Computed values

Compound, Space group, Case, Method, Remark, Result
CH3N(CH3)CH2CNCH3(a) → CH3NCCH2(a) + N(CH3)2(a) at the Si-terminated CoSi2(111) surface, -, -, optB88-vdW//rev-vdW-DF2, the same calculation in rev-vdW-DF2 missed its lab check, "forward barrier E_a,fwd, referenced to the adsorbed reactant 0.72 eV"
gaseous antimony triiodide (SbI3), -, "I atom (bonded to Sb; one of 3 alike), isolated molecule", r²SCAN ΔSCF on r²SCAN+rVV10 geometries, "its lab check passed, but lacked some of these elements", "E_B(I 3d5/2) (E_vac = 0, calibrated to one experimental line) 626.12 eV; I 3d5/2 binding energy shift relative to I bonded to H in gas-phase HI -1.44 eV; I 3d5/2 CLS in the initial-state approximation, relative to I bonded to H in isolated HI molecules -0.02 eV; final-state relaxation contribution to the I 3d5/2 chemical shift from iodine bonded to hydrogen in the free HI molecule -1.42 eV"
regular Hf-O bond near the interface of HfO2/nitrided SiO2 on Si(001), -, "1.1 Å into the amorphous SiO2 from interface 2, the first interface of SiO2 with HfO2, total charge 0, reaction: Hf-O + H2 → Hf-H + H-O", RPBE + transition-state theory with a kT/h prefactor, one path at one site in one model; the bonds that change differ from those named; an end point may not be fully relaxed; not checked against measurements, base-10 logarithm of the zero-point-corrected forward rate in s⁻¹ at 125 °C -21.4; base-10 logarithm of the zero-point-corrected forward rate in s⁻¹ at 400 °C -7.2; base-10 logarithm of the reverse rate constant (s⁻¹) including zero-point energy at 125 °C 5.0; base-10 logarithm of the reverse rate constant (s⁻¹) including zero-point energy at 400 °C 8.5
reaction Ir(acac)(CO)2* → Ir(CO)2* + acac* on Ir(111) precovered with 1.2 acac per nm², -, "1.61 nm² cell, acac: acetylacetonate", harmonic transition-state theory on r²SCAN+rVV10//rev-vdW-DF2, "the same calculation in rev-vdW-DF2 missed its lab check on clean surfaces' barriers; the saddle has no imaginary mode on a rigid slab; DFT didn't follow the whole path; may be too fast, as any rise to the separated fragments isn't counted", "log10(k_f/s⁻¹) at 200 °C 2.0; log10(k_f/s⁻¹) at 300 °C 3.8; log10(k_f/s⁻¹) at 400 °C 5.0; log10(s_r) at 300 °C, with s_r the reactive sticking coefficient without blocking by the layer 0.0"
polar o-Hf0.25Zr0.75O2 with 12.5% of the cations replaced by Y and 3.12% of the O sites left vacant as compensation, -, "fully relaxed, single Zr21Hf7Y4O62 SQS", DFT-LDA, not checked against measurements; a more distorted form of the stress-free polar phase is lower, ε_∞ (mean) 5.23
a-InGaZnO (In:Ga:Zn = 4:2:3), -, "24 Zn atoms, quenched, defect-free, sample ID 2", r2SCAN meta-GGA, not checked against measurements; a learned potential made the glass, "standard deviation of the initial-state Zn 1s core-level shift across atoms 0.29 eV; most negative Zn 1s core-level binding-energy shift from the average (initial-state approximation) -0.73 eV; maximum ΔE_B(Zn 1s) (initial-state, relative to the atoms' mean) 0.53 eV"
gaseous HfF3(py), -, name: trifluoro(pyridine)hafnium, ωB97M-V//ωB97X-D3(BJ), not checked against measurements, adiabatic EA (anion rearranges during geometry optimization) 1.64 eV
"indium gallium oxide (amorphous, 1 In per 5 Ga)", -, "O atom (bonded to 3 Ga; 1.90 Å from the defect) at interstitial H (charge +1; as a hydroxyl; nearest metals Ga at 2.4 Å, Ga at 2.5 Å, In at 2.7 Å, Ga at 2.8 Å and Ga at 3.0 Å)", r2SCAN meta-GGA, such values missed their lab check; a learned potential made the glass, electric quadrupole coupling constant C_Q of the O-17 nucleus 4.50 MHz; η (EFG) 0.48
beta-Si3N4, P63/m, "interstitial Fe, charge +1, spin 3/2, about S6 symmetry, nucleus: N with 3 Si at 1.75 to 1.76 Å, 2.44 Å from the atom with the most spin, mean of 6 alike", PBEsol on HSE06 geometries, -, a_iso(¹⁴N) 2.65 MHz; ¹⁴N dipolar HFCC A_dip (A∥ = A_iso + 2A_dip) 0.73 MHz; ¹⁴N quadrupole coupling constant e²qQ/h -1.31 MHz; site spin magnetisation (Voronoi-cell integration) 0.024 electrons
a free-standing (101) film of 8 cation layers cut from polar orthorhombic (Pca21) Hf0.5Zr0.5O2, -, "polar axis c, Hf and Zr in alternate planes, at -1.5% biaxial strain, bare, faces named by its polarization as cut", r²SCAN+rVV10, "not checked against measurements; the film left that phase as it relaxed, and what it became depends on the search", "slab excess energy over the equally strained bulk, divided by the combined area of both faces 2.204 J m⁻²; formation energy from unstrained monoclinic (P21/c) bulk 671.8 meV per cation; electron potential energy in vacuum outside the positive polar surface minus that outside the negative one 0.19 eV"
gaseous MoCl3(PMe3), -, name: trichloro(trimethylphosphine)molybdenum, binary-encounter-Bethe (BEB) theory on Hartree-Fock orbitals with an ωB97M-V threshold, not checked against measurements; Hartree-Fock's electronic state may differ from DFT's; a ground state's spin is unsure, "rate coefficient for ionization by electron impact (Maxwell–Boltzmann distribution, k_BT_e = 2 eV) 6.8e-16 m³/s; rate coefficient for ionization by electron impact (Maxwell–Boltzmann distribution, k_BT_e = 3 eV) 5.1e-15 m³/s; rate coefficient for ionization by electron impact (Maxwell–Boltzmann distribution, k_BT_e = 5 eV) 3.3e-14 m³/s; rate coefficient for ionization by electron impact (Maxwell–Boltzmann distribution, k_BT_e = 10 eV) 1.8e-13 m³/s"
GaAs, F-43m, "ordered alloy with P on 1 of 8 As sites, neutral Ga8As7P cell of symmetry F-43m", DFT (PBEsol), -, mean lattice parameter ⟨a⟩ (host-cell basis) 5.634 Å
gas-phase reaction cyclo[CH(SiH3)CHCHCHCH] → CpH + SiH2, -, -, r²SCAN-D4//PBE0-D3(BJ), the same calculation in ωB97M-V missed its lab check on main-group barriers; the saddle lies below the separated products, ΔH‡_298 (single step) 261.7 kJ/mol
tetragonal (P42/nmc) Hf0.5Zr0.5O2 with Ce on 18.8% of the cation sites, -, "stress-free, one quasi-random Hf13Zr13Ce6O64 cell", r²SCAN+rVV10, "not checked against measurements; the tetragonal cell is distorted, and is tetragonal only on average", ε_∞ (mean) 5.35
amorphous SiO2 with 4.1 OH/nm², -, "reaction CF3COOH → O2CCF3* + H* (opening one of the surface's Si-O bonds), at a gas pressure of 10 Pa, in a 1.45 nm² simulation cell", transition-state theory on rev-vdW-DF2//r²SCAN+rVV10, this method missed its lab check on sticking probabilities; a lower path may exist; one patch of a glass that a learned potential made; the slab has a lower form; with estimated vibrations, base-10 logarithm of the unimolecular rate constant from the adsorbed state in s⁻¹ at 250 °C -1.9
H⁺ fragment ion production via e⁻ + RuH2Cl → RuHCl + H⁺ + 2e⁻ in the gas phase, -, -, PBE0-D3(BJ)//ωB97X-D3(BJ), "not checked against measurements; a species has a lower, rearranged form; a ground state's spin is unsure", thermochemical onset at 0 K 16.04 eV
a-InGaZnO (In:Ga:Zn = 5:1:3), -, nearest metal to an H on metal at an O vacancy holding one H (charge +1), HSE06 ΔSCF on r²SCAN geometries, "not checked against measurements; a learned potential made the glass; without the cell's charged background, about 0.2 eV higher per unit of positive charge", Ga 2p core-level shift (CLS) averaged over 4 Ga sites and referenced to the mean Ga binding energy in the defect-free film 0.47 eV; Ga 2p BE shift vs. the defect-free film's Ga mean (lowest of 4 Ga sites) 0.21 eV; Ga 2p core-level binding energy shift relative to the Ga average in the defect-free film (maximum over 4 sites where the atom is Ga) 0.76 eV
cubic diamond (C), -, "substitutional Ag impurity (AgC), neutral defect with 3 unpaired electrons", r²SCAN + T-matrix, not checked against measurements; leaves out scattering by the defect's spin or reorientation, resonance frequency for phonon scattering 5.4 THz
2×1-reconstructed Ge(100) with both atoms of each dimer terminated by one H apiece, -, "reaction Ge-H* + BuSH → Ge-SBu* + H2 (BuSH = butanethiol), at a gas pressure of 10 Pa, in a 1.28 nm² simulation cell", transition-state theory on HSE06-D3(BJ)//r²SCAN+rVV10, r2SCAN+rVV10 missed its lab check on sticking probabilities, Arrhenius E_a of the reaction from the adsorbed state at 250 °C 1.70 eV; base-10 logarithm of the unimolecular rate constant from the adsorbed state in s⁻¹ at 250 °C -4.2; log10 of the reverse rate constant in s⁻¹ at 250 °C -9.1; log10 of the probability of reaction per gas-surface collision at 250 °C -16.8
wurtzite ZnO, P63mc, "P on O's site, in its lowest form at each charge", HSE06 hybrid DFT, not checked against measurements, "relaxation volume ΔV_rel of the -1 charge state, Fermi energy at the valence band edge 13.9 Å^3; Ω_rel for q = -1 with E_F at the conduction-band minimum 11.3 Å^3; gradient of formation energy against tensile biaxial strain, (001) plane, charge -1, p-type limit (E_F at VBM) -121 meV/%; rate of change of formation energy with axial tensile strain, stress applied along [100] only, charge -1, electron chemical potential at the valence band maximum -34 meV/%"
one Hf atom on free-standing monolayer h-BN with a six-atom hole (one ring) whose 6 rim atoms each carry one H, -, -, RPBE on r²SCAN+rVV10 geometries, the same calculation in r2SCAN+rVV10 missed its lab check, "ΔE_TS for atom permeation, referenced to the gas-phase atom -0.21 eV; E_TS for penetration vs. adatom on the pristine sheet -0.09 eV"
zincblende Si0.5Ge0.5, F-43m, "P–vacancy defect pair (PSi–VSi), an ordered alloy, charge 0, spin 1/2, about C1 symmetry, nucleus: Si with 4 Ge at 2.39 to 2.42 Å, 5.91 Å from the atom with the most spin", HSE06 hybrid DFT, the ground state is unsure; the isotropic part lacks core polarization, ²⁹Si a_iso -15.9 MHz; ²⁹Si anisotropic HFCC A_aniso (A∥ = A_iso + 2A_aniso) -4.12 MHz
"indium zinc oxide (amorphous, 1 In per 1 Zn)", -, "Zn atom (bonded to 4 O at 1.91 to 2.03 Å) (the 2nd highest in coupling of 3 such), quenched, defect-free, sample ID 1", LAK on r²SCAN geometries, such values missed their lab check; a learned potential made the glass, ⁶⁷Zn quadrupole coupling constant (C_Q) 11.5 MHz
otherwise H-passivated 4H-SiC(000-1) surface with bilayer-high steps, -, "reaction PH3(g) → PH2* + H* (dissociative adsorption; PH2 goes to the Si atom and H to the C atom) at an atom of a step's edge and a top atom bonded to it (bare Si and bare C), surface cell area 2.62 nm²", transition-state theory on r²SCAN+rVV10, this method missed its lab check on barriers, "common logarithm of the barrier-crossing frequency per free site, in s⁻¹, from the gas at 1 Torr and 1100 °C 3.5; common logarithm of the barrier-crossing frequency per free site, in s⁻¹, from the gas at 1 Torr and 1350 °C 3.5; common logarithm of the barrier-crossing frequency per free site, in s⁻¹, from the gas at 1 Torr and 1600 °C 3.5; log10[k(1100 °C)/s⁻¹], starting from the adsorbed state 11.3; log10[k(1350 °C)/s⁻¹], starting from the adsorbed state 11.6; log10[k(1600 °C)/s⁻¹], starting from the adsorbed state 11.9"